First-principles data

AlPO4 (I-4), -1.2% uniaxial strain along [110] by MACE-MPA-0 (machine-learned potential) (remark: without LO-TO splitting) → highest optical phonon frequency at Γ 1081 cm⁻¹
β-GaS (P63/mmc, #194), [1-100] axis strained uniaxially by -0.75% by PBE+D3(BJ) (remark: without LO-TO splitting) → highest optical phonon frequency at Γ 361 cm⁻¹ [measured: unstrained GaS (β, P63/mmc): highest zone-centre phonon 359.9 cm⁻¹ (298 K, A1g mode, Raman)]
ZrS2, 2D slab, uniaxial ΔL/L_0 = +4.8% along the in-plane direction orthogonal to a shortest lattice vector by DFT (LDA) (remark: without LO-TO splitting) → highest optical phonon frequency at Γ 334 cm⁻¹
CuNi2Co (P2/m, #10) by EAM (force field) (remark: without LO-TO splitting) → highest optical phonon frequency at Γ 316 cm⁻¹
TaTe2 (P63/mmc) by rev-vdW-DF2 (remark: without LO-TO splitting) → highest optical phonon frequency at Γ 206 cm⁻¹
Li4GeSiSe6 (Cm) by PET-OMat-S (machine-learned potential) (remark: without LO-TO splitting) → highest optical phonon frequency at Γ 450 cm⁻¹
beta-Sn3N4 (P63/m, #176) by PET-OMat-S (machine-learned potential) (remark: without LO-TO splitting) → highest optical phonon frequency at Γ 735 cm⁻¹
NiIr2Si6 (I4/mmm, #139) by PET-OMat-S (machine-learned potential) (remark: without LO-TO splitting) → highest optical phonon frequency at Γ 378 cm⁻¹
HfN (P63/mmc, #194), uniaxial strain ∥ [0001]: +3.6%, transverse dimensions constant by DFT-r2SCAN (remark: without LO-TO splitting) → highest optical phonon frequency at Γ 576 cm⁻¹
AlInO3 (C2/m, #12) by MACE-MPA-0+D3(BJ) (machine-learned potential) (remark: without LO-TO splitting) → highest optical phonon frequency at Γ 761 cm⁻¹
Co6ZrVGe5 (P-6m2) by PET-OMat-S (machine-learned potential) (remark: without LO-TO splitting) → highest optical phonon frequency at Γ 355 cm⁻¹
CuCo2 (C2/m) by EAM (force field) (remark: without LO-TO splitting) → highest optical phonon frequency at Γ 307 cm⁻¹